Simulation summary

With DFT (PBEsol), we obtain for Sr2HfGeO6 [Fm-3m] a mh* (harmonic average over directions) of 1.102 m0.

With DFT (PBE), we obtain for Li7NbO6 [R3] (+1% biaxial strain parallel to (10-10)) a mh* (harmonic average over directions) of 1.259 m0.

Calculations on NaBiO2 [R-3m] with DFT (PBE) yield a mh* (harmonic average over directions) of 2.574 m0.

With r2SCAN meta-GGA, we obtain for GeY2Te4 [I-4m2] a mh* (harmonic average over directions) of 0.441 m0.

With DFT-LDA, we obtain for Zn6S3SeTe2 [P3m1] (remark: doubtful: the gap is so narrow that the bands may be inverted) a mh* (harmonic average over directions) of 0.265 m0.

Calculations on vacancy-ordered double perovskite rubidium hexabromostannate (+1% equibiaxial strain in (110), other strain components zero) with DFT (PBE) (remark: doubtful) yield a mh* (harmonic average over directions) of 1.386 m0.

Calculations on Sr2HfTiO6 [P4/mmm] (pressure: 3 GPa) with optB88-vdW (remark: doubtful) yield a mh* (harmonic average over directions) of 1.213 m0.

With LAK, we obtain for ordered Ge0.125Si0.875 [R3m] (+3% uniaxial strain parallel to [0001]) a mh* (harmonic average over directions) of 0.224 m0.

With DFT (PBEsol), we obtain for GeSi4C5 [P3m1] (+1% biaxial strain in the (0001) plane) a mh* (harmonic average over directions) of 0.578 m0, a strain energy of 3.826 meV atom⁻¹ and a direction-averaged in-plane stress σip (positive for tension) of 5.616 GPa.

With DFT (PBE), we obtain for ordered TlI0.5Br0.5 [P4/mmm] a mh* (harmonic average over directions) of 0.300 m0.

Calculations on Sr2ZrSnO6 [I4/m] with LDA (VWN) (remark: doubtful) yield a mh* (harmonic average over directions) of 2.546 m0.

With r2SCAN meta-GGA, we obtain for Pb2HfSnO6 [C2/m] a mh* (harmonic average over directions) of 1.015 m0.